Simulation summary

CdSr$_{2}$TeO$_{6}$ [P2$_{1}$/c] by r2SCAN meta-GGA → elastic constant (C44) 65.7 GPa, elastic constant (C55) 58.0 GPa, elastic constant (C66) 48.7 GPa, elastic constant (C15) 2.0 GPa, elastic constant (C25) -7.1 GPa, elastic constant (C35) 8.4 GPa
C$_{9}$H$_{14}$N$_{2}$O$_{7}$ [P2$_{1}$] by r2SCAN + spin-orbit coupling → valence spin splitting 0.00 meV, conduction spin splitting 0.00 meV
BiPd$_{4}$Mg$_{3}$ [R$\bar{3}$m] by r2SCAN meta-GGA → nearest neighbours (Mg–Pd) 2.69 Å, nearest neighbours (Pd–Bi) 2.85 Å
Ca3Ag2Au [Cmmm] by r2SCAN meta-GGA → states at Fermi level with spin-orbit coupling 0.67 per eV per atom
La$_{2}$Pt$_{4}$Ge$_{3}$Bi [P$\bar{4}$m2] by r2SCAN meta-GGA → interband ε2 (0.5 eV) 68, interband ε2 (0.75 eV) 35, interband ε2 (1 eV) 26, interband ε2 (1.25 eV) 23, interband ε2 (1.5 eV) 21, interband ε2 (2 eV) 12
BaSr2Pt9 [R-3m] by r2SCAN meta-GGA → reflectance (450 nm) 55 %, reflectance (550 nm) 61 %, reflectance (633 nm) 61 %, reflectance (650 nm) 61 %
Cr$_{2}$NiSe$_{4}$ [C2/m] by HSE06 hybrid DFT → calculated least direct gap 0.99 eV
Co2RhS4 [Imma] by r2SCAN meta-GGA → electron effective mass 0.98 electron masses